Computed values

Calculations on a Pt–Sn defect pair (PtSi–SnSi) in diamond cubic Si (net spin 0 μB at charge 0 and 1 μB at charge -1) with HSE06 hybrid DFT (remark: the spin is unsure) yield a mass-weighted displacement ΔQ between the charge states (0/-1) of 1.80 amu^½ Å and a largest displacement of an atom between the charge states (0/-1) of 0.09 Å. Calculations on Pd on Hf's site in monoclinic HfO2 (space group P21/c) (net spin 1 μB at charge +1 and 0 μB at charge 0) with HISS yield a mass-weighted displacement ΔQ between the charge states (+1/0) of 3.37 amu^½ Å and a largest displacement of an atom between the charge states (+1/0) of 0.17 Å. Calculations on C-site O (OC) in 4H-SiC (on the hexagonal site of C, net spin 0 μB at charge +2 and 1 μB at charge +1) with DD-r²SCAN yield a mass-weighted displacement ΔQ between the charge states (+2/+1) of 2.37 amu^½ Å and a largest displacement of an atom between the charge states (+2/+1) of 0.47 Å. Calculations on a H interstitial defect (H_i) in hafnon (HfSiO4) (net spin 0 μB at charge +1 and 1 μB at charge 0) with DD-r²SCAN (remark: one charge is never the lowest (negative U)) yield a mass-weighted displacement ΔQ between the charge states (+1/0) of 3.57 amu^½ Å and a largest displacement of an atom between the charge states (+1/0) of 0.73 Å. With HSE06 hybrid DFT, we obtain for Si-site As (AsSi) in β-Si3N4 (net spin 0 μB at charge +1 and 1 μB at charge 0) (remark: one charge is never the lowest (negative U)) a mass-weighted displacement ΔQ between the charge states (+1/0) of 2.08 amu^½ Å and a largest displacement of an atom between the charge states (+1/0) of 0.23 Å. Calculations on Si-site Cr (CrSi) in α-quartz SiO2 (space group P3221) (net spin 2 μB at charge 0 and 3 μB at charge -1) with HISS yield a mass-weighted displacement ΔQ between the charge states (0/-1) of 4.01 amu^½ Å and a largest displacement of an atom between the charge states (0/-1) of 0.36 Å. With DD-r²SCAN, we obtain for a Sn–vacancy defect pair (SnGa–VO) in InGaZnO4 (space group P2/m) (with its cations ordered, on the O site with 1 Ga + 3 In neighbours at a mean 2.15 Å, net spin 0 μB at charge +3 and 1 μB at charge +2, in a metastable form at charge +2) (remark: one charge is never the lowest (negative U); the pair isn't bound at some charges) a mass-weighted displacement ΔQ between the charge states (+3/+2) of 7.89 amu^½ Å and a largest displacement of an atom between the charge states (+3/+2) of 0.63 Å. With HSE06 hybrid DFT, we obtain for Ga-site Pt (PtGa) in CuAu-I ordered In0.5Ga0.5As (net spin 1 μB at charge 0 and 0 μB at charge -1) a mass-weighted displacement ΔQ between the charge states (0/-1) of 4.09 amu^½ Å and a largest displacement of an atom between the charge states (0/-1) of 0.19 Å. With HISS, we obtain for a Li–vacancy defect pair (LiGa–VN) in wurtzite GaN (space group P63mc) (net spin 1 μB at charge 0 and 0 μB at charge -1, in a metastable form at charge -1) (remark: one charge is never the lowest (negative U)) a mass-weighted displacement ΔQ between the charge states (0/-1) of 3.82 amu^½ Å and a largest displacement of an atom between the charge states (0/-1) of 0.28 Å. With HSE06+D3(BJ), we obtain for an O vacancy near the a-HfO2/monolayer-WS2 interface (4.2 Å into the amorphous HfO2 from interface 1, at a site bonded to 3 Hf) (remark: one site in one model; one charge is only metastable; a lower structure may be missing; this method missed its lab check; includes rebonding) a mass-weighted displacement ΔQ between the charge states (+2/0) of 13.9 amu^½ Å. With HSE06 hybrid DFT, we obtain for the As vacancy (VAs) in zinc-blende GaAs (net spin 0 μB at charge +1 and 1 μB at charge 0) (remark: one charge is never the lowest (negative U)) a mass-weighted displacement ΔQ between the charge states (+1/0) of 5.50 amu^½ Å and a largest displacement of an atom between the charge states (+1/0) of 0.60 Å. Calculations on Al-site Ga (GaAl) in alpha-Al2O3 (net spin 1 μB at charge -1 and 0 μB at charge -2) with DD-r²SCAN (remark: one charge is never the lowest (negative U)) yield a mass-weighted displacement ΔQ between the charge states (-1/-2) of 2.77 amu^½ Å and a largest displacement of an atom between the charge states (-1/-2) of 0.26 Å. With HSE06 hybrid DFT, we obtain for nitrogen vacancy (V_N) in the vicinity of the Si2N2O/Si(001) interface (3.2 Å into the amorphous Si2N2O from interface 2, at a site bonded to 3 Si) (remark: one site in one model; this method missed its lab check; includes rebonding) a mass-weighted displacement ΔQ between the charge states (+1/-1) of 13.9 amu^½ Å. With HSE06 hybrid DFT, we obtain for Rh on Si's site in zinc-blende SiGe (space group F-43m) (an ordered alloy, net spin 0 μB at charge +1 and 1 μB at charge 0) (remark: the same atoms are lower as another defect) a mass-weighted displacement ΔQ between the charge states (+1/0) of 2.87 amu^½ Å and a largest displacement of an atom between the charge states (+1/0) of 0.14 Å. Calculations on Ru on C's site in C (space group Fd-3m) (net spin 0 μB at charge 0 and 1 μB at charge -1) with DD-r²SCAN yield a mass-weighted displacement ΔQ between the charge states (0/-1) of 1.56 amu^½ Å and a largest displacement of an atom between the charge states (0/-1) of 0.15 Å. With HSE06 hybrid DFT, we obtain for an H interstitial near the Al2O3/GaN(0001) interface (5.1 Å into the amorphous Al2O3 from interface 1, the Ga face, (0001), of GaN against Al2O3, bonded to 1 O at charge +1, bonded to 1 Al at charge -1) (remark: one site in one model; includes a wider rearrangement of the stack; this method missed its lab check; includes rebonding) a mass-weighted displacement ΔQ between the charge states (+1/-1) of 10.4 amu^½ Å.